DFT results

Compound & Space group & Case & Functional & Remark & Result \\
\hline
Ru5 Sc6 Sn1 & No. 12 & tungsten-on-scandium substitution ($\mathrm{W_{Sc}}$) (9-fold site), on 1 of 12 sublattice sites & HISS & - & density of states within about 0.4 eV of the Fermi level 0.254 states/eV per atom \\
ordered Ta$_{0.375}$Nb$_{0.625}$P & No. 8 & neutral phosphorus-on-niobium antisite ($\mathrm{P_{Nb}}$) (site 2 of 5), supercell of 32 atoms & optB88-vdW & - & density of states within about 0.4 eV of the Fermi level 0.364 states/eV per atom \\
Ag1 Al2 Ti1 & No. 119 & neutral aluminum-on-silver antisite ($\mathrm{Al_{Ag}}$), supercell of 36 atoms & r2SCAN & - & density of states within about 0.4 eV of the Fermi level 0.724 states/eV per atom \\
Al1 Cu3 Ga4 La2 & No. 115 & yttrium-on-lanthanum substitution ($\mathrm{Y_{La}}$), on 1 of 8 sublattice sites & r2SCAN & - & density of states within about 0.4 eV of the Fermi level 0.410 states/eV per atom \\
Ag5 Al6 & No. 12 & - & MS0 & - & density of states within about 0.4 eV of the Fermi level 0.291 states/eV per atom \\
α-SnO & P4/nmm & - & mBEEF & - & density of states within about 0.4 eV of the Fermi level 0.043 states/eV per atom \\
Ag1 C1 Ca2 Ni1 & No. 123 & neutral vacancy on the silver sublattice ($\mathrm{V_{Ag}}$), supercell of 30 atoms & optPBE-vdW & - & density of states within about 0.4 eV of the Fermi level 0.419 states/eV per atom \\
Al3 Au2 Hf1 Pt1 Zr2 & No. 38 & silver-on-gold substitution ($\mathrm{Ag_{Au}}$), with 12.5% silver & r2SCAN & - & density of states within about 0.4 eV of the Fermi level 0.377 states/eV per atom \\
dinickel boride (Ni$_2$B) & No. 140 & silver-on-nickel substitution ($\mathrm{Ag_{Ni}}$), on 1 of 16 sublattice sites & HSE12s & - & density of states within about 0.4 eV of the Fermi level 0.344 states/eV per atom \\
Ta5Si3N & P63/mcm & - & PBEsol & - & density of states within about 0.4 eV of the Fermi level 0.364 states/eV per atom \\
Al3 Hf2 Zr2 & No. 65 & neutral vacancy on the aluminum sublattice ($\mathrm{V_{Al}}$), supercell of 28 atoms & HSE06 & - & density of states within about 0.4 eV of the Fermi level 0.460 states/eV per atom \\
B2 Ba1 Rh3 & No. 191 & - & vdW-DF2 & - & density of states within about 0.4 eV of the Fermi level 0.322 states/eV per atom \\
Y4FeZn3 & P4/mmm & neutral Zn-on-Y antisite (8-fold site), 32-atom cell & r2SCAN & - & density of states within about 0.4 eV of the Fermi level 0.753 states/eV per atom; spin polarisation near the Fermi level -17.02 %; largest spin moment on one atom 2.840 μB \\
Al9 Cu2 Ni2 Pt2 & No. 164 & - & vdW-DF3-opt1 & - & density of states within about 0.4 eV of the Fermi level 0.214 states/eV per atom \\
Ba3 Sn2 Zn2 & No. 12 & strontium-on-barium substitution ($\mathrm{Sr_{Ba}}$) (8-fold site), on 1 of 12 sublattice sites & PBEsol & - & density of states within about 0.4 eV of the Fermi level 0.667 states/eV per atom \\
Se4 Ti5 & No. 87 & - & r²SCAN+D3(BJ)+SOC & - & density of states within about 0.4 eV of the Fermi level 0.745 states/eV per atom \\
Al1 Au1 & No. 63 & cadmium-on-aluminum substitution ($\mathrm{Cd_{Al}}$), on 1 of 12 sublattice sites & r²SCAN+SOC & - & density of states within about 0.4 eV of the Fermi level 0.252 states/eV per atom \\
CaTi2O4 & Cmcm & Re substituting for Ti, 1 in 12 & r²SCAN+D3(BJ)+SOC & - & density of states within about 0.4 eV of the Fermi level 0.384 states/eV per atom \\
B1 Ca2 Rh6 & No. 225 & neutral rhodium-on-calcium antisite ($\mathrm{Rh_{Ca}}$), supercell of 36 atoms & PBEsol & - & density of states within about 0.4 eV of the Fermi level 0.858 states/eV per atom \\
Si6 Ti2 V1 & No. 21 & - & PBEsol & - & density of states within about 0.4 eV of the Fermi level 0.372 states/eV per atom \\
Ta3Ru2Al & P4/mmm & neutral Al vacancy, 24-atom cell & HSEsol & - & density of states within about 0.4 eV of the Fermi level 0.417 states/eV per atom \\
C1 Si3 Sn1 & No. 8 & neutral vacancy on the tin sublattice ($\mathrm{V_{Sn}}$) (4-fold site), supercell of 30 atoms & vdW-DF-cx & - & density of states within about 0.4 eV of the Fermi level 0.205 states/eV per atom \\
Fe1 Ir3 La2 P4 & No. 115 & manganese-on-iron substitution ($\mathrm{Mn_{Fe}}$), on 1 of 4 sublattice sites & r2SCAN & doubtful: the cell isn't fully relaxed & density of states within about 0.4 eV of the Fermi level 0.467 states/eV per atom; spin polarisation near the Fermi level -9.41 %; net spin moment of the cell 12.46 μB; largest spin moment on one atom 3.739 μB \\
indium(I) selenide (In$_2$Se) & No. 164 & cadmium-on-indium substitution ($\mathrm{Cd_{In}}$), on 1 of 18 sublattice sites & OFR2 & doubtful & density of states within about 0.4 eV of the Fermi level 0.277 states/eV per atom \\
BaSrPd2Zn2 & P-3m1 & - & MS-PBEl & - & density of states within about 0.4 eV of the Fermi level 0.412 states/eV per atom \\
Al3 Ca2 Mg1 Zn4 & No. 21 & - & LDA & - & density of states within about 0.4 eV of the Fermi level 0.423 states/eV per atom \\
Hf3TaSe8 & P-3m1 & neutral Hf interstitial, 36-atom cell & HSE06+D3(BJ) & - & density of states within about 0.4 eV of the Fermi level 0.202 states/eV per atom \\
CrTiWN3 & P3m1 & neutral Cr-on-W antisite, 24-atom cell & r2SCAN & doubtful: the cells may be in different spin or electronic states, so their differences needn't come from the stated change & density of states within about 0.4 eV of the Fermi level 0.389 states/eV per atom; net spin moment of the cell 3.92 μB \\
Ti11SbAl4C8 & P-6m2 & middle pair & PBEsol & - & density of states within about 0.4 eV of the Fermi level 0.359 states/eV per atom; interaction energy of the pair (negative for attraction) 0.275 eV \\
Cr2 Pd1 Te4 & No. 141 & neutral tellurium-on-chromium antisite ($\mathrm{Te_{Cr}}$), supercell of 28 atoms & HSE06 & - & density of states within about 0.4 eV of the Fermi level 0.395 states/eV per atom; spin polarisation near the Fermi level -2.66 %; net spin moment of the cell 19.17 μB; largest spin moment on one atom 3.349 μB \\
As1 C3 Ti4 & No. 194 & boron-on-carbon substitution ($\mathrm{B_{C}}$) (site 1 of 2), with 16.7% boron & HSE06 & - & density of states within about 0.4 eV of the Fermi level 0.279 states/eV per atom \\
Ga1 Pt1 Ti1 & No. 194 & zirconium-on-titanium substitution ($\mathrm{Zr_{Ti}}$), on 1 of 12 sublattice sites & LDA (VWN) & - & density of states within about 0.4 eV of the Fermi level 0.678 states/eV per atom \\